polar o-ZrO₂ with 12.5% of the cations replaced by Fe and 3.12% of the O sites left vacant as compensation, mechanically free, single Zr₂₈Fe₄O₆₂ SQS, monodomain, long axis as 1, polarization as 3, sign of P taken from the fluorite reference
functional: DFT-LDA
remark: not checked against measurements; the gap is narrow, which makes responses unsure
elastic constant C11: 313 GPa
elastic constant C22: 344 GPa
elastic constant C33: 346 GPa
elastic constant C23: 118 GPa
elastic constant C13: 99 GPa
elastic constant C12: 128 GPa

gallium nitride GaN, Ge incorporated on the Ga sublattice complexed with a H interstitial, charge 0, atom: N with 3 Ga at 1.98 Å and 1 Ge at 2.02 Å, 2.0 Å from the defect
functional: r2SCAN meta-GGA
Bader charge of N (ground state): -1.59 e
change in the Bader charge of N (from the perfect crystal): 0.02 e

HF adsorbed on the hydroxylated monoclinic ZrO₂ (001) surface (7.5 bridging OH/nm²), molecular adsorbate, areal density 0.93 nm⁻²
functional: r2SCAN+rVV10
remark: not checked against measurements; at best metastable, as a reacted form is lower in r2SCAN+rVV10
adsorption energy (negative if bound): -0.60 eV

low quartz (O₂Si), H incorporated on the O sublattice
functional: r2SCAN meta-GGA
unpaired electrons (charge +1): 0.0
unpaired electrons (charge 0): 1
unpaired electrons (charge -1): 0.0
local moment on the H atom (charge 0, in its PAW sphere): 0.00 μB

gaseous MoF4Cl, name: chlorotetrafluoromolybdenum
functional: ωB97M-V//ωB97X-D3(BJ)
Mo 4d share of the orbital emptied by vertical ionization: 60 %
F 2p share of the orbital emptied by vertical ionization: 22 %
Cl 3p share of the orbital emptied by vertical ionization: 13 %
share of the orbital emptied by vertical ionization that lies outside the free atoms' occupied shells: 5 %
root-mean-square radius of the orbital emptied by vertical ionization: 1.4 Å

bare TiN(100), tetrakis(dimethylamido)molybdenum adsorbed on a full inhibitor layer of aniline (bound by aniline → C6H6N* + ½ H2; 4.5 per nm²), less one molecule per cell,, 1.78 nm² cell
functional: transition-state theory on r2SCAN+rVV10
remark: not checked against measurements; with estimated vibrations
Arrhenius activation energy of molecular desorption (250 °C): 0.65 eV
log10 of the prefactor of molecular desorption in s⁻¹ (250 °C): 18.6
log10 of the rate constant of molecular desorption in s⁻¹ (150 °C): 10.8
log10 of the rate constant of molecular desorption in s⁻¹ (250 °C): 12.4

AlMe3 adsorbed on Si0.5Ge0.5(100), with OH on each dimer's Si and H on its Ge, on alternate sides of the row, molecular adsorbate, areal density 0.82 nm⁻²
functional: r2SCAN+rVV10
remark: not checked against measurements; one random arrangement of the alloy; at best metastable, as a reacted form is lower in r2SCAN+rVV10
adsorption energy (against half a free Al2Me6 molecule): -0.86 eV

the aqueous conversion of [Cu(CHO2)(H2O)5]⁺ (octahedral, doublet, ligand bound by 1 carboxyl O) to [Cu(CHO2)(H2O)4]⁺ (square pyramidal, doublet, ligand bound by 1 carboxyl O), balanced by liquid water; ligand, in any protonation state: formate
functional: ωB97M-V/SMD//B3LYP-D4 with no outer waters
remark: not checked against measurements
standard Gibbs energy change at 25 °C: -0.4 kJ/mol

wurtzite AlN with Y on 16.7% of the cation sites, (0001) film at +3% biaxial strain, one quasi-random Al40Y8N48 cell, lowest unconstrained path found for polarization reversal in 48 formula units
functional: r2SCAN+rVV10
remark: not checked against measurements
switching barrier: 54.1 meV per formula unit

wurtzite Al0.67Sc0.33N with La on 16.7% of the cation sites, (0001) film at -3% biaxial strain, one quasi-random Al24Sc16La8N48 cell, single domain
functional: r2SCAN+rVV10
clamped-ion piezoelectric constant e33: -0.76 C/m²
internal-strain part of the piezoelectric constant e33: 2.39 C/m²
clamped-ion elastic constant C33: 348 GPa

gaseous BaI, name: barium monoiodide
functional: r2SCAN-D4//ωB97X-D3(BJ)
remark: not checked against measurements; probably a little low, as the bonds to iodine come out too short
anion vertical detachment energy: 0.85 eV

Au substituting for Mo in free-standing monolayer 2H-MoSe₂
functional: HSE06 hybrid DFT
remark: such values missed their lab check
transition level above valence band (0/-1): 1.28 eV
transition level below conduction band (0/-1): 0.70 eV
transition level relative to the vacuum level (0/-1): -4.44 eV

amorphous In-Ga-O with In:Ga = 1:2, H atom (neighbours Ga at 1.63 Å (which has 4 O), Ga at 1.84 Å (5 O); nearest O at 2.43 and 2.49 Å) at an O vacancy holding one H (charge -1; as H on metal; the missing O was bonded to 2 In and 2 Ga; nearest metals Ga at 1.9 Å, Ga at 2.4 Å, In at 2.5 Å, In at 2.6 Å and In at 2.7 Å)
functional: LAK on r2SCAN geometries
remark: such values missed their lab check, which had only other elements; a learned potential made the glass; metals trap two of the electrons, and in HSE06 such forms are almost never as stable as charge +1
quadrupole coupling C_Q of ²H: 0.085 MHz
field-gradient asymmetry η: 0.09

the gas-phase dissociative electron attachment e⁻ + Sc(MeCp)2 → Sc(MeCp) + MeCp⁻
functional: ωB97M-V//ωB97X-D3(BJ)
remark: not checked against measurements
thermochemical threshold energy at 0 K: 2.89 eV

O-site N in amorphous Ga-Zn mixed oxide ([Ga]:[Zn] = 1:1), O site originally coordinated by Ga (1.91 Å) and three Zn (1.98, 2.00 and 2.02 Å)
functional: HSE06 hybrid DFT
remark: a learned potential made the glass; not checked against measurements, and a related check on crystals missed; the RPA puts such levels lower in energy; one site in one model
transition level below conduction band (+1/-1): 0.89 eV

bare (110) face of RuAl, surface Ru atom (bonded to 6 Al and 4 Ru, and to C and Mg of the adsorbate; 0.2 Å above the adsorbate-free surface's top heavy atom; one of 2 alike) beside intact adsorbed MgCp2, areal coverage of 1.00 per square nanometer
functional: r2SCAN ΔSCF on r2SCAN+rVV10 geometries
remark: its lab check passed, but had no case like this; partly dissociated, with a bond stretched by over 18%; at best metastable, as a reacted form is lower
core-level Ru 3d5/2 binding-energy shift (relative to the substrate's own line): 0.14 eV
initial-state part of the Ru 3d5/2 shift (relative to the substrate's own line): 0.21 eV
final-state (screening) part of the Ru 3d5/2 shift (relative to the substrate's own line): -0.07 eV

the reaction CH2CHC* → CHCHC* + H* on Co(0001)
functional: rev-vdW-DF2
remark: not checked against measurements
reaction energy (each species adsorbed separately): -0.05 eV

gas-phase ligand exchange between WOCl₄ and AlH(CH₃)₂ to form WH(O)Cl₃ and Al(CH₃)₂Cl
functional: PW6B95-D3(BJ)//ωB97X-D3(BJ)
remark: not checked against measurements
reaction enthalpy at 298 K: -92.2 kJ/mol

β-Ga₂O₃ (space group C2/m) doped with 1.6×10²¹ cm⁻³ Si (4.17% substitution on the Ga sublattice), periodically repeated neutral dopants, site with 4 O neighbors and point symmetry m, r2SCAN lattice constants of the pristine host, no SOC
functional: TASK on r2SCAN geometries
remark: not checked against measurements
shift of the valence band edge on doping (aligned at the host's cores): -0.045 eV
spectral weight kept by the valence band edge: 93 %
share of the valence band edge on Si: 0.0 %
shift of the conduction band edge on doping (aligned at the host's cores): -0.087 eV
spectral weight kept by the conduction band edge: 99 %
share of the conduction band edge on Si: 1.0 %

the gas-phase reaction [Mo(OH)4]2 → 2 Mo(OH)4
functional: a collision-limit estimate on ωB97M-V//PBE0-D3(BJ)
remark: not checked against measurements; a ground state's spin is unsure
log10 of an upper bound on the high-pressure rate constant in s⁻¹ (200 °C): 0.4
log10 of an upper bound on the high-pressure rate constant in s⁻¹ (300 °C): 3.9
log10 of an upper bound on the high-pressure rate constant in s⁻¹ (400 °C): 6.3

titanium–mercury neutral-atom pair in isolation, lowest state found, positive when the dipole vector (− to +) points toward Hg
functional: scalar-relativistic r2SCAN
dipole moment (1.3 Å apart): -4.93 D
dipole moment (1.4 Å apart): -5.48 D
dipole moment (1.5 Å apart): -2.45 D
dipole moment (1.6 Å apart): -2.18 D
dipole moment (1.8 Å apart): -1.47 D
dipole moment (2 Å apart): -0.94 D

amorphous In-Ga-Zn oxide (In:Ga:Zn = 3:1:1), O atom (bonded to 4 In; 2.67 Å from the defect) at interstitial H (charge -1; as H on metal; nearest metals In at 1.9 Å, In at 2.1 Å, In at 2.9 Å, In at 3.2 Å and In at 3.7 Å)
functional: r2SCAN meta-GGA
remark: such values missed their lab check; a learned potential made the glass; usually not the lowest form at this charge; includes a lasting rearrangement of the glass
quadrupole coupling C_Q of ¹⁷O: -1.02 MHz
field-gradient asymmetry η: 0.56

diamond cubic Si (Fd-3m), Zn on Si's site next to interstitial Li, in its lowest form at each charge
functional: r2SCAN meta-GGA
lowest principal value of the elastic dipole (positive if it expands the crystal) (charge 0): -0.7 eV
middle principal value of the elastic dipole (positive if it expands the crystal) (charge 0): 6.3 eV
highest principal value of the elastic dipole (positive if it expands the crystal) (charge 0): 7.5 eV

amorphous phase of InGaZnO₄ (3 K/ps quench), In atom (neighbours O at 2.00, 2.01, 2.11, 2.35 and 2.58 Å; nearest metal In at 3.36 Å; 4.61 Å from the defect) at an O vacancy (charge +1; the missing O was bonded to 3 Ga; nearest metals Ga at 1.9 Å, Ga at 1.9 Å, Ga at 2.2 Å, Ga at 2.9 Å and Zn at 3.4 Å)
functional: r2SCAN meta-GGA
remark: a learned potential made the glass; this form is never the stable one in HSE06
net s spin on the atom (in its PAW sphere): -0.001 electrons
net p spin on the atom (in its PAW sphere): -0.001 electrons
net d spin on the atom (in its PAW sphere): 0.001 electrons

hfac* → CF₃C(O)CC(CF₃)O* + H* on the Ru(0001) surface, hfac: hexafluoroacetylacetonate
functional: RPBE//rev-vdW-DF2
activation barrier from the adsorbed reactant: 0.75 eV

gas-phase reaction GeH₄ + N₂H₄ → GeH₃NHNH₂ + H₂
functional: ωB97M-V//ωB97X-D3(BJ)
remark: this method missed its lab check on activation energies
activation enthalpy at 298 K (from separated reactants, singlet path): 195.2 kJ/mol

Mn at the Σ5 (310)[001] symmetric tilt grain boundary in fcc Ir, one solute atom per 0.94 nm²
functional: RPBE
remark: only its sign in r2SCAN was checked against measurements
Rice-Wang change in the work of separation per solute atom (negative if embrittling) (solute left where the cleavage finds it): 0.08 eV

CaMgSi₂O₆ in non-crystalline form, reaction Mg-O + H2O → Mg-OH + H-O of one molecule with one Mg-O bond, at one 2.1 Å bond picked for a low transition state, with the attacked Mg bonded to 4 O, and the leaving O to 1 Si, 1 Mg and 2 Ca at angles of 92°, 97° and 110° to the bond
functional: r2SCAN+rVV10
remark: a learned potential made the glass
computed gap of the cell at Γ (before the molecule comes): 4.73 eV
computed gap of the cell at Γ (with the molecule beside it, before it reacts): 4.76 eV

a free-standing (010) film of 7 cation layers cut from polar orthorhombic (Pca21) HfO2, polar axis c, bare
functional: r2SCAN+rVV10
remark: not checked against measurements
surface stress along the cell's 5.04 Å edge (positive if tensile): 1.06 N/m
surface stress perpendicular to the cell's 5.04 Å edge (positive if tensile): 1.98 N/m
magnitude of the shear surface stress along the cell's 5.04 Å edge: 2.40 N/m

single tungsten atom on free-standing graphene with a four-atom vacancy centred on one C with its three neighbours, its 6 edge atoms each bonded to one H, adatom binding site, substrate supercell of 74 atoms
functional: r2SCAN+rVV10
work function (on the atom's side): 4.18 eV

wurtzite CdS (P6₃mc), Sb incorporated on the Cd sublattice, using elemental reference phases for the atomic chemical potentials
functional: rev-vdW-DF2 with HSE06 band edges
remark: not checked against measurements
formation energy with Fermi level in mid gap: 1.55 eV
most stable charge with Fermi level in mid gap: 1 e

bond-breaking step that turns adsorbed SiCl₂ into adsorbed SiCl plus chlorine adatom on Co/Si-terminated CoSi(100)
functional: optB88-vdW//rev-vdW-DF2
remark: the same calculation in rev-vdW-DF2 missed its lab check; the saddle has no imaginary mode on a rigid slab
activation barrier from the adsorbed reactant: 0.22 eV
energy of the transition state relative to the gas-phase reactant: -2.07 eV